DFT results

With r²SCAN, we obtain for Nb3W13 [Amm2] a volume of 16.3 Å³ per atom. With GGA-PBEsol, we obtain for a substitutional Pb impurity at the Ta site in tetragonal ordered Hf0.5Ti0.5TaGe [I4mm] (1 in 10) a density of states within about 0.4 eV of the Fermi level of 0.514 states/eV per atom. With GGA-PBEsol, we obtain for a (10-10)-oriented surface of trigonal NiAgBi2 [P-3m1] (11.1 Å film) a density of states within about 0.2 eV of the Fermi level of 0.490 states/eV per atom. With r2SCAN+rVV10, we obtain for a (11-20)-oriented surface of rhombohedral YScCSe [R3m] (3.6 Å film) a surface energy of 1.28 J/m². With SOGGA, we obtain for a (100)-oriented surface of orthorhombic LaFe2PN [Cmcm] (3.7 Å film) a work function of 3.35 eV. With r2SCAN+rVV10, we obtain for the (010) surface of LiAg3Ru2O6 [C2/m] (13.3 Å film) a net moment of 0.26 μB per atom. Calculations on a substitutional In impurity at the Mo site (site 1 of 2) in beta-MgMoO4 (1 in 4) with r²SCAN (remark: doubtful: it includes the strain energy of another functional's geometry) yield a substitution energy of 9.60 eV. Calculations on neutral N in an interstitial position in orthorhombic Ti2NbCo2Al3 [Pmm2] (32-atom cell, from the pure elements) with GGA-PBEsol yield a defect formation energy of -2.33 eV. With GGA-PBEsol, we obtain for a substitutional P impurity at the C site in tetragonal PtZnC4N4 [P4_2/mcm] (1 in 16) a net spin moment of the cell of 1.004 μB and a largest spin moment on one atom of 0.170 μB. With GGA-PBEsol, we obtain for a neutral Sn-on-Sc antisite defect (14-fold site) in rhombohedral Sc4RuRh2Sn [R-3m] (32-atom cell, from the pure elements) a defect formation energy of 0.49 eV. With HSE06+D3(BJ), we obtain for neutral H in an interstitial position in orthorhombic ordered InSe0.5S0.5 [Imm2] (32-atom cell, from the pure elements) (remark: doubtful: it includes the strain energy of another functional's geometry) a defect formation energy of 1.54 eV. With r2SCAN+SOC, we obtain for a (001)-oriented surface of tetragonal TiGaAl [I4_1/amd] (6.0 Å film) a surface energy of 1.75 J/m². Calculations on rhombohedral La2Ir3Ni [R-3m] with N12 yield a density of states within about 0.4 eV of the Fermi level of 0.714 states/eV per atom. Calculations on BaIrO4 [C2/c] with HSE yield a theoretical band gap of 1.63 eV. Calculations on a (101)-oriented surface of ThCr2Si2-type BaRu2As2 [I4/mmm] (3.9 Å film) with GGA-PBEsol yield an ionization potential of 4.32 eV. With vdW-DF2, we obtain for neutral Li in an interstitial position in cubic Cs2RbFeF6 [Fm-3m] (30-atom cell) a net spin moment of the cell of 14 μB and a largest spin moment on one atom of 4.050 μB.